{"formula": "aqueous cleavage of the Si-Si bond of SiH2(NH2)-SiH3 (a cluster model of silicon-rich nitride) by water", "case": "3 further explicit waters, in pure water, an alternative to the lowest path found, associative path", "xc": "LC-ωPBE-D3(BJ)/SMD//B3LYP-D4", "remark": "this method missed its lab check", "Gibbs energy barrier at 25 °C (largest rise from the reactants or any minimum reached first) [kJ/mol]": 90.1}
{"formula": "aqueous reaction of water with the SiO₂ model cluster SiF₃-OSi(OH)₃ that breaks the Si–O bond", "case": "4 further explicit waters, in pure water, associative path", "xc": "ωB97M-V/SMD//B3LYP-D4", "remark": "this method missed its lab check", "Gibbs energy barrier at 25 °C (largest rise from the reactants or any minimum reached first) [kJ/mol]": 35.1, "log10 of the Eyring rate per bond in s⁻¹ (25 °C, in pure water)": 6.6}
{"formula": "oxidation of the Ga–As bond in the GaAs cluster model Ga(OH)₂(H₂O)-AsH₂ by H₂O₂ in aqueous solution", "case": "2 further explicit waters, etchant at 1 mol/L, a second alternative to the lowest path found, multistep oxidation", "xc": "PBE0-D3(BJ)/SMD//B3LYP-D4", "remark": "this method missed its lab check; the metal has fewer neighbors than in many solids, so may react far more easily than its film; the metal may hold too few waters; ωB97M-V's barriers on metals are below measured ones", "Gibbs energy barrier at 25 °C (largest rise from the reactants or any minimum reached first) [kJ/mol]": 98.6}
{"formula": "the aqueous cleavage of the Si-H bond of Si(SiH3)F2-H (a cluster model of silicon) by F⁻ with NH4⁺", "case": "3 further explicit waters, etchant at 1 mol/L, its parts already together, associative path", "xc": "PBE0-D3(BJ)/SMD//B3LYP-D4", "remark": "this method missed its lab check", "Gibbs energy barrier at 25 °C (largest rise from the reactants or any minimum reached first, even off the path) [kJ/mol]": 81.7, "log10 of the Eyring rate per bond in s⁻¹ (25 °C, 1 mol/L of preassociated etchant)": -1.5}
{"formula": "Ge–Ge bond scission by HF₂⁻ in water for the germanium model cluster GeH₂(GeH₃)–GeH₃", "case": "2 further explicit waters, etchant at 1 mol/L, direct path with no adduct", "xc": "ωB97M-V/SMD//B3LYP-D4", "remark": "this method missed its lab check; a lower path may exist; ωB97M-V's barriers for Ge and SiGe are far above those from measured etch rates", "Gibbs energy barrier at 25 °C (largest rise from the reactants or any minimum reached first) [kJ/mol]": 145.7, "log10 of the Eyring rate per bond in s⁻¹ (25 °C, 1 mol/L of etchant)": -12.7, "log10 of the second-order Eyring rate constant per bond in L mol⁻¹ s⁻¹ (25 °C, dilute limit)": -12.7}
{"formula": "wet-etch step in which aqueous H₂F₃⁻ breaks the Si-N bond of the SiCN cluster model Si(CH₃)(NH₂)₂-NHSiH₃", "case": "3 further explicit waters, etchant at 1 mol/L, associative path", "xc": "r2SCAN-D4/SMD//B3LYP-D4", "remark": "this method missed its lab check; probably overstates the barrier, as another protonated group would leave first; ωB97M-V's Si-N barriers are far below those from measured etch rates", "Gibbs energy barrier at 25 °C (largest rise from the reactants or any minimum reached first) [kJ/mol]": 38.9, "log10 of the Eyring rate per bond in s⁻¹ (25 °C, 1 mol/L of etchant)": 6.0}
{"formula": "the aqueous cleavage of the Si-H bond of SiH(NH2)2-H (a cluster model of hydrogen-rich nitride or polysilazane) by OH⁻", "case": "3 further explicit waters, etchant at 1 mol/L, an alternative to the lowest path found, associative path", "xc": "LC-ωPBE-D3(BJ)/SMD//B3LYP-D4", "remark": "this method missed its lab check", "Gibbs energy barrier at 25 °C (largest rise from the reactants or any minimum reached first) [kJ/mol]": 70.4}
{"formula": "OH⁻-induced splitting of the Sn–N bond in the oxidized tin nitride surface model Sn(OH)₃-NHSn(OH)₃ under aqueous conditions", "case": "3 further explicit waters, etchant at 1 mol/L, hydrolysis", "xc": "r2SCAN-D4/SMD//B3LYP-D4", "remark": "this method missed its lab check; the metal has fewer neighbors than in many solids, so may react far more easily than its film; the metal may hold too few waters; ωB97M-V's barriers on metals are below measured ones; forms with a further bridge, which can be much lower, were left out", "Gibbs energy barrier at 25 °C (largest rise from the reactants or any minimum reached first) [kJ/mol]": 64.8, "log10 of the Eyring rate per bond in s⁻¹ (25 °C, 1 mol/L of etchant)": 1.4}
{"formula": "Si(NHSiH₃)₂(NH₂)-NH₂ + H₃PO₄ reaction in water (Si–N bond breaking, silicon nitride cluster model)", "case": "3 further explicit waters, etchant at 1 mol/L, an alternative to the lowest path found, associative path", "xc": "ωB97M-V/SMD//B3LYP-D4", "remark": "this method missed its lab check; ωB97M-V's Si-N barriers are far below those from measured etch rates", "Gibbs energy barrier at 25 °C (largest rise from the reactants or any minimum reached first) [kJ/mol]": 18.3}
{"formula": "aqueous cleavage of the Si-B bond of SiF3-BH3⁻ (a cluster model of boron-doped silicon) by F⁻", "case": "3 further explicit waters, etchant at 1 mol/L, associative path", "xc": "PBE0-D3(BJ)/SMD//B3LYP-D4", "remark": "this method missed its lab check; continuum solvation is poor at so high a charge", "Gibbs energy barrier at 25 °C (largest rise from the reactants or any minimum reached first) [kJ/mol]": 134.3, "log10 of the Eyring rate per bond in s⁻¹ (25 °C, 1 mol/L of etchant)": -10.7}
{"formula": "wet-etch step in which aqueous HF₂⁻ breaks the Si-Ge bond of the SiGe cluster model Si(GeH₃)(SiH₃)(OH)-GeH₃", "case": "3 further explicit waters, etchant at 1 mol/L, associative path", "xc": "LC-ωPBE-D3(BJ)/SMD//B3LYP-D4", "remark": "this method missed its lab check; ωB97M-V's barriers for Ge and SiGe are far above those from measured etch rates", "Gibbs energy barrier at 25 °C (largest rise from the reactants or any minimum reached first) [kJ/mol]": 81.8, "log10 of the Eyring rate per bond in s⁻¹ (25 °C, 1 mol/L of etchant)": -1.5}
{"formula": "aqueous ScCl₂(H₂O)-OSc(OH)₂(H₂O) + H₂O₂ reaction (Sc–O cleaved, etchant O–O bond preserved, Sc₂O₃ cluster model)", "case": "3 further explicit waters, etchant at 1 mol/L, an alternative to the lowest path found, a path on which the metal first binds the new group", "xc": "LC-ωPBE-D3(BJ)/SMD//B3LYP-D4", "remark": "this method missed its lab check; the metal has fewer neighbors than in many solids, so may react far more easily than its film; the metal may hold too few waters; ωB97M-V's barriers on metals are below measured ones; forms with a further bridge, which can be much lower, were left out", "Gibbs energy barrier at 25 °C (largest rise from the reactants or any minimum reached first) [kJ/mol]": 51.4}
{"formula": "Ge(SiH₃)₃-SiH₃ + NH₄⁺/F⁻ (aqueous Ge–Si cleavage, SiGe cluster model)", "case": "3 further explicit waters, etchant at 1 mol/L, its parts already together, an alternative to the lowest path found, direct path with no adduct", "xc": "PBE0-D3(BJ)/SMD//B3LYP-D4", "remark": "this method missed its lab check; ωB97M-V's barriers for Ge and SiGe are far above those from measured etch rates", "Gibbs energy barrier at 25 °C (largest rise from the reactants or any minimum reached first) [kJ/mol]": 200.4}
{"formula": "aqueous cleavage of the As-O bond of As(OH)2-OAs(OH)2 (a cluster model of the native oxide of a III-V compound of As) by OH⁻", "case": "3 further explicit waters, etchant at 1 mol/L, associative path", "xc": "r2SCAN-D4/SMD//B3LYP-D4", "remark": "this method missed its lab check", "Gibbs energy barrier at 25 °C (largest rise from the reactants or any minimum reached first) [kJ/mol]": 46.2, "log10 of the Eyring rate per bond in s⁻¹ (25 °C, 1 mol/L of etchant)": 4.7}
{"formula": "aqueous-phase scission of the Si-O linkage by F⁻ in the Si(OSiH₃)(CH₃)₂-OSiH₃ cluster representing a low-κ organosilicate dielectric", "case": "3 further explicit waters, etchant at 1 mol/L, associative path", "xc": "ωB97M-V/SMD//B3LYP-D4", "remark": "this method missed its lab check", "Gibbs energy barrier at 25 °C (largest rise from the reactants or any minimum reached first) [kJ/mol]": 82.4, "log10 of the Eyring rate per bond in s⁻¹ (25 °C, 1 mol/L of etchant)": -1.6, "log10 of the second-order Eyring rate constant per bond in L mol⁻¹ s⁻¹ (25 °C, dilute limit)": -1.6}
{"formula": "aqueous Si-N bond cleavage of Si(NH₂)₂-NH in the Si(NH₂)₂NH(SiH₂NH)₃ ring (silicon nitride cluster model) by HF with H₃O⁺", "case": "3 further explicit waters, etchant at 1 mol/L, its parts already together, an alternative to the lowest path found, associative path", "xc": "ωB97M-V/C-PCM//B3LYP-D4", "remark": "this method missed its lab check; the vibrations don't confirm a saddle; ωB97M-V's Si-N barriers are far below those from measured etch rates", "Gibbs energy barrier at 25 °C (largest rise from the reactants or any minimum reached first) [kJ/mol]": 55.5}